compound; space group; functional; remark; calculated bandgap energy [eV]
Zn(NO3)2; R3; r2SCAN+rVV10; -; 2.1
Sc2HfIr; No. 63; r2SCAN meta-GGA; -; 0.0
Rb2Ni2NpS4; No. 12; HSE06 hybrid DFT; -; 0.0
GaRuF6; No. 148; r2SCAN meta-GGA; -; 0.9
Fe2NiZn; No. 99; HSE06 hybrid DFT; -; 0.0
Rb4PmAc3O8; No. 166; HSE06 hybrid DFT; 4f levels left out; 4.3
Ba6Y2Co4O15; No. 13; HSE06 hybrid DFT; -; 3.2
LiAlP2S6; C2/c; HSE06 hybrid DFT; -; 3.7
As16Te3; No. 166; HSE06 hybrid DFT; -; 0.0
BaSnAs2; No. 122; HSE06 hybrid DFT; -; 0.9
Mg2In3Ga2; No. 2; r2SCAN meta-GGA; -; 0.0
Na2Ni2NpS4; No. 12; HSE06 hybrid DFT; -; 1.8
CsS2IO8; No. 12; HSE06 hybrid DFT; -; 4.1
HgGeI2; No. 160; HSE06 hybrid DFT; -; 2.3
In11S16; No. 115; r2SCAN meta-GGA; -; 0.0
CaPd3Si2; P6/mmm; r2SCAN meta-GGA; -; 0.0
Ag5Au6Al; Cmmm; r2SCAN meta-GGA; -; 0.0
Mg2FeTaO6; No. 11; HSE06 hybrid DFT; -; 3.7
CuFe3Cr8S16; No. 160; HSE06 hybrid DFT; -; 1.0
TaVNiPt; Pmmm; r2SCAN meta-GGA; -; 0.0
TaNi2TeSe; Pnma; HSE06 hybrid DFT; -; 0.0
alpha-TiNI; No. 59; HSE06 hybrid DFT; -; 0.5
AgAu6Zn4; No. 121; r2SCAN meta-GGA; -; 0.0
Cr4V2O9; No. 165; HSE06 hybrid DFT; -; 2.9
Y3Ni2Rh2Si4; Immm; r2SCAN meta-GGA; -; 0.0
C19H16F4O; No. 2; r2SCAN+rVV10; -; 2.8
NaCuGa2Se4; I-4; r2SCAN meta-GGA; -; 1.0
AgAuTeSe3; No. 11; HSE06 hybrid DFT; -; 0.2
C4H11N2O6P; No. 4; HSE06 hybrid DFT; -; 6.6
Rb3NpF6; No. 14; HSE06 hybrid DFT; -; 2.4
Rb2Ho2HfS6; No. 12; HSE06 hybrid DFT; 4f levels left out; 2.9
NaEuW2O8; No. 82; HSE06 hybrid DFT; -; 3.1